{"compound": "Σ77 (645)[11-2] symmetric tilt grain boundary in CsCl-type IrAl", "method": "r²SCAN + Landauer transport", "remark": "this method missed its lab check on pure metals' clean boundaries; may not be converged", "area-specific resistance [fΩ m²]": 6.40, "mean electron reflectivity [%]": 66.5, "areal Landauer conductance [×10¹⁵ S/m²]": 0.1038}
{"compound": "F loss from TaF2* to give TaF* and F* on the N-terminated (10-11) facet of epsilon-TaN", "method": "RPBE//rev-vdW-DF2", "remark": "this method puts whole depositions too far uphill", "ΔrE for separately adsorbed species [eV]": -0.27}
{"compound": "bare Au(111) substrate", "system": "ordered monolayer of the phosphonic acid C18H39O3P (R-PO(OH)2 → RPO3H* + ½ H2, R = octadecyl), 3.43 × 10¹⁴ molecules/cm², 1 per cell", "method": "r²SCAN+rVV10 on rev-vdW-DF2 geometries", "remark": "not checked against measurements; without the herringbone reconstruction", "per-molecule reaction energy ΔEr (from the uncoated surface and gaseous reactant, ΔEr < 0 favorable) [eV]": -1.96, "substrate work function before coating [eV]": 5.26}
{"compound": "4-atom Co cluster on the Rh(111) surface", "system": "most stable flat-lying geometry", "method": "PBEsol", "minimum Co–Co distance within the cluster [Å]": 2.34, "nearest-neighbour distance to surface Rh [Å]": 2.39, "Q_Bader of the cluster [e]": 0.76, "net Hirshfeld spin moment of the cluster [μB]": 8.1, "cluster adhesion energy referenced to the unrelaxed gas-phase cluster in its supported shape (positive means bound) [eV]": 10.53}
{"compound": "gaseous TiCpBr", "system": "name: bromo(cyclopentadienyl)titanium", "method": "r²SCAN-D4//ωB97X-D3(BJ)", "remark": "not checked against measurements", "VIE [eV]": 6.82, "adiabatic ionisation energy [eV]": 6.75, "electron affinity (vertical) [eV]": 0.72}
{"compound": "the gas-phase dissociation CuS⁻ → Cu⁻ + S", "method": "ωB97M-V//ωB97X-D3(BJ)", "remark": "not checked against measurements", "energy of dissociation at 0 K [eV]": 3.78}
{"compound": "GaN:Sc (33.3 cat%), layered hexagonal structure with the layers fixed flat", "system": "cell and ions relaxed to zero stress, single Ga32Sc16N48 SQS cell", "method": "LDA", "a-axis lattice parameter [Å]": 3.423, "c-axis lattice constant [Å]": 4.488}
{"compound": "the reaction Ru(chd)(CO)* → Ru(CO)* + chd* on Ru(10-11)", "system": "chd: 1,3-cyclohexadiene", "method": "rev-vdW-DF2", "remark": "this method puts whole depositions too far uphill", "ΔrE for separately adsorbed species [eV]": 0.04}